Computed values

S1 Se2 Sn4 Te1 [P4mm] | DFT-r2SCAN | energy of formation: -0.34 eV per atom
Mn6 N1 [P-31m], biaxially strained by +0.8% in the (0001) plane | DFT-HSE06 | density of states within about 0.2 eV of the Fermi level: 0.607 states/eV per atom | energy relative to the unstrained cell: 1.498 meV/atom | mean in-plane stress, positive in tension: 3.471 GPa